DFT results

- Pt4Sn12Bi (space group Im-3): r2SCAN interband ε2 (0.5 eV) 141, interband ε2 (0.75 eV) 104, interband ε2 (1 eV) 67, interband ε2 (1.25 eV) 42, interband ε2 (1.5 eV) 26, interband ε2 (2 eV) 19
- BaIrN (space group P42/mmc): r2SCAN interband ε2 (0.5 eV) 12, interband ε2 (0.75 eV) 7.6, interband ε2 (1 eV) 6.6, interband ε2 (1.25 eV) 8.6, interband ε2 (1.5 eV) 8.9, interband ε2 (2 eV) 4.2
- Fe2PtCu (space group Cmmm): r2SCAN interband ε2 (3 eV) 14, interband ε2 (5 eV) 7.1
- Ni3Pb2S2 (space group R-3m): r2SCAN interband ε2 (0.5 eV) 64, interband ε2 (0.75 eV) 37, interband ε2 (1 eV) 26, interband ε2 (1.25 eV) 23, interband ε2 (1.5 eV) 20, interband ε2 (2 eV) 17
- Ba3Cu4Ga2 (space group C2/m): r2SCAN interband ε2 (0.5 eV) 61, interband ε2 (0.75 eV) 39, interband ε2 (1 eV) 30, interband ε2 (1.25 eV) 22, interband ε2 (1.5 eV) 19, interband ε2 (2 eV) 12
- PdPt6Sb (space group P4/mmm): r2SCAN interband ε2 (3 eV) 15, interband ε2 (5 eV) 5.8
- YAlSi (space group Cmcm): r2SCAN interband ε2 (3 eV) 18, interband ε2 (5 eV) 9.3
- AgTe2Se4 (space group P-1): r2SCAN+rVV10 interband ε2 (0.5 eV) 12, interband ε2 (0.75 eV) 18, interband ε2 (1 eV) 20, interband ε2 (1.25 eV) 16, interband ε2 (1.5 eV) 18, interband ε2 (2 eV) 29